DFT results

| Formula | Space group | System | Functional | Computed E_g [eV] |
|---|---|---|---|---|
| Ag2NiSn | Fm-3m | at 6 GPa | GGA-PBE | 0.00 |
| GeSi3O8 | C2/m | - | GGA-PBE | 3.73 |